DFT results

Calculations on interstitial H near the interface of HfO2/SiO2 on Si(110) (1.7 Å into the amorphous SiO2 from interface 4, the lower (110) face of Si against SiO2, bonded to 1 O at charge +1, bonded to 2 Hf at charge -1, Fermi level at the VBM of Si, against H2 molecules) with HISS (remark: one site in one model; not checked against measurements) yield a defect formation energy in charge state +1 of 0.24 eV.
With DD-PBE0, we obtain for oxygen interstitial (O_i) in a-In-Ga-Zn-O with In:Ga:Zn = 1:3:2 (at a site where it rests at charge 0 as a peroxide ion, with O bonded to Ga at 1.87 Å, Zn at 2.03 Å, and O bonded to Zn at 2.13 Å, In at 2.20 Å, Fermi level at the conduction band minimum, against ½O2) (remark: a learned potential made the glass; not checked against measurements, and a related check on crystals missed; a single hole may be bound too weakly; one site in one model) a formation energy in charge state -1 of -0.27 eV.
Calculations on BCl adsorbed on Mo(110) precovered with 23.2 B per nm² (1.12 nm² cell) with rev-vdW-DF2 (remark: this method missed its lab check on clean surfaces) yield a formation energy relative to BH3(g), HCl(g) and H2(g) of -2.59 eV and a ΔE_ads relative to the clean surface (positive = weaker adsorption) of -0.19 eV.
Calculations on TiCl adsorbed on the Si-terminated C54 TiSi2(111) surface with optB88-vdW//rev-vdW-DF2 (remark: the same calculation in rev-vdW-DF2 missed its lab check) yield a formation energy relative to Ti(s), HCl(g) and H2(g) of -2.45 eV.
Calculations on nitrogen incorporated in place of oxygen in an amorphous oxide of In, Ga and Zn in the atomic ratio 2:2:1 (O site originally coordinated by Ga (1.84 Å), Zn (2.02 Å) and In (2.09 Å), EF at the CBM, referenced to ½N2 and ½O2) with HSE06 (relaxed in HSE06) (remark: a learned potential made the glass; not checked against measurements, and a related check on crystals missed; one site in one model) yield a formation energy in charge state +1 of 5.52 eV, a formation energy in charge state 0 of 4.55 eV and a formation energy in charge state -1 of 4.18 eV.
With RPBE//rev-vdW-DF2, we obtain for cyclo[C(CCH2)CCHCHCH]* on Si-terminated NiSi2(111) (remark: the same calculation in rev-vdW-DF2 missed its lab check) a ΔE_form (ref. CH4(g) and H2(g)) of 10.34 eV.
Calculations on SiH2OCH(CH2N(CH3)2)(CH3)* on Ni-terminated δ-Ni2Si(100) (b < a < c setting) with optB88-vdW//rev-vdW-DF2 (remark: the same calculation in rev-vdW-DF2 missed its lab check) yield a ΔE_form against gas-phase CH4, NH3, H2O, SiH4 and H2 of 0.90 eV.
With r²SCAN+rVV10//rev-vdW-DF2, we obtain for CH2CHCHCH adsorbed on Ru(10-11) (remark: the same calculation in rev-vdW-DF2 missed its lab check) a ΔE_form (ref. CH4(g) and H2(g)) of 2.56 eV.
Calculations on B atom adsorbed on the Si-terminated TaSi2(10-12) surface with r²SCAN+rVV10//rev-vdW-DF2 (remark: the same calculation in rev-vdW-DF2 missed its lab check) yield a ΔE_form (ref. BH3(g) and H2(g)) of -0.97 eV.
Calculations on atomic H adsorbed on Si-terminated tetragonal MoSi2(112) with RPBE//rev-vdW-DF2 (remark: the same calculation in rev-vdW-DF2 missed its lab check) yield a formation energy referenced to gas-phase H2 of -0.47 eV.
Calculations on amorphous In-Ga-O (In:Ga = 1:1) containing one interstitial N2 molecule (EF = E_CBM, with respect to N2(g), site bordering a void, geometry at charge 0: N2 molecule, both N atoms without metal bonds) with DFT (r2SCAN) (remark: a learned potential made the glass; not checked against measurements; without dispersion; one site in one model) yield a formation energy in charge state 0 of 0.63 eV.
Calculations on the C-for-Si substitution in the near-interface region of SiO2 on polar-oriented 4H-SiC (6.4 Å into the 4H-SiC from interface 2, the C face, (000-1), of 4H-SiC against SiO2, at a site bonded to 4 C, Fermi level at the VBM of 4H-SiC, against graphite and Si) with hybrid DFT (HSE06) (remark: one site in one model; not checked against measurements) yield a defect formation energy in charge state 0 of 3.79 eV.
With HISS, we obtain for an N vacancy near the Si3N4/polar-GaN interfaces (1.4 Å into amorphous Si3N4 from interface 2 (N face, (000-1), of GaN), site bonded to 3 Si, EF at the GaN VBM, relative to N2 molecules) (remark: one site in one model; not converged with the cell's size; not checked against measurements) a defect formation energy in charge state -1 of 6.21 eV.
With DFT (r2SCAN), we obtain for nitrogen incorporated in place of oxygen in an amorphous oxide of In, Ga and Zn in the atomic ratio 3:2:1 (O site originally coordinated by Zn (2.01 Å) and two In (2.04, 2.10 Å), EF at the CBM, referenced to ½N2 and ½O2) (remark: a learned potential made the glass; not checked against measurements, and a related check on crystals missed; one site in one model) a formation energy in charge state +1 of 5.02 eV and a formation energy in charge state -1 of 3.89 eV.
With HSE06 (relaxed in HSE06), we obtain for chlorine incorporated in place of oxygen in an amorphous oxide of In, Ga and Zn in the atomic ratio 2:3:1 (O site originally coordinated by Ga (1.83 Å) and two In (2.01, 2.33 Å), EF at the CBM, referenced to ½Cl2 and ½O2) (remark: a learned potential made the glass; not checked against measurements; one site in one model; the ion has left its site, so it's more like an interstitial near a neutral vacancy) a formation energy in charge state -1 of 2.42 eV.
With DD-PBE0, we obtain for oxygen interstitial (O_i) in a-In-Ga-Zn-O with In:Ga:Zn = 3:1:1 (at a site where it rests at charge 0 as a peroxide ion, with O bonded to Zn at 2.01 Å, Zn at 2.01 Å, Zn at 2.09 Å, and O bonded to Zn at 1.95 Å, In at 2.42 Å, Zn at 2.46 Å, Fermi level at the conduction band minimum, against ½O2) (remark: a learned potential made the glass; not checked against measurements, and a related check on crystals missed; one site in one model) a formation energy in charge state 0 of 1.04 eV and a formation energy in charge state -2 of -1.16 eV.